[r2SCAN+rVV10] TiN(001) bonded to HfSiO4(100): spacing = 2.09 Å
[r2SCAN+rVV10 with HSE06 band edges] Cu3Sn(100)/Sr3P2O8(0001) Schottky contact (remark: this method failed a lab check: a barrier's change between two metals on one substrate): electron barrier = 4.94 eV, hole barrier = 2.59 eV
[r2SCAN] Si(001)/MoSi2(110) heterointerface with Te atoms occupying Si sites, 1.12×10¹⁴/cm² (remark: the reference site may not be converged; an idealized interface; this method failed its lab check): segregation energy (from the interior of Si) = -2.04 eV, segregation energy (from the interior of MoSi2) = -3.10 eV, partition energy (inside MoSi2 less inside Si) = 1.06 eV
[r2SCAN+rVV10] BiOCl monolayer supported on Mo(100): unrelaxed work of separation = 1.003 J/m², spacing = 2.28 Å, work function of the contact = 4.000 eV, change of vacuum level on adding the sheet = 0.150 eV
[r2SCAN+rVV10] Co2MnSn(100) grown on KHoS2(10-14) (remark: this method failed a lab check: work of separation): work of separation = 1.24 J/m²
[r2SCAN with HSE06 band edges] NiAs/Cd2SeTe(110) Schottky junction (remark: this method failed a lab check: a barrier's change between two contacts on one III–V crystal; this method failed a lab check: a barrier's change between two nitrides or other such compounds on Si or Ge): electron barrier = -0.12 eV, hole barrier = 1.21 eV
[r2SCAN+rVV10 with HSE06 band edges] K2Se(111)/Ca4As2O(001) heterojunction: valence offset (film less substrate) = -1.56 eV, conduction offset (film less substrate) = -0.46 eV
[r2SCAN+rVV10] Cu(001) bonded to La2SiO5(−101) (remark: this method failed a lab check: a work of adhesion's change between two substrates): work of separation = 1.02 J/m², work of adhesion (at most twice the metal's surface energy) = 1.02 J/m², contact angle = 120 degrees